Hf4RuCu [P4/mmm, No. 123] | r2SCAN (remark: metallic, and in good metals electrons carry most of the heat) | K/G: 2.08 | longitudinal speed of sound: 4.20 km s⁻¹ | shear wave velocity: 2.27 km s⁻¹ | Debye velocity: 2.54 km s⁻¹ | Debye characteristic temperature: 285 K | minimum lattice thermal conductivity κ_min: 0.69 W/(m K)
NaSCN·2H2O [C2/c, No. 15] | r2SCAN+rVV10 | K/G: 2.67 | longitudinal speed of sound: 4.29 km s⁻¹ | shear wave velocity: 2.14 km s⁻¹ | Debye velocity: 2.40 km s⁻¹ | Debye characteristic temperature: 313 K | minimum lattice thermal conductivity κ_min: 0.91 W/(m K)
CuPd3Se6 [R3, No. 146] | r2SCAN (remark: metallic, and in good metals electrons carry most of the heat) | K/G: 3.91 | longitudinal speed of sound: 4.27 km s⁻¹ | shear wave velocity: 1.86 km s⁻¹ | Debye velocity: 2.10 km s⁻¹ | Debye characteristic temperature: 231 K | minimum lattice thermal conductivity κ_min: 0.60 W/(m K)
Mn7ZnN2 [P4/mmm, No. 123] | r2SCAN (remark: metallic, and in good metals electrons carry most of the heat) | K/G: 1.43 | longitudinal speed of sound: 6.31 km s⁻¹ | shear wave velocity: 3.80 km s⁻¹ | Debye velocity: 4.20 km s⁻¹ | Debye characteristic temperature: 544 K | minimum lattice thermal conductivity κ_min: 1.5 W/(m K)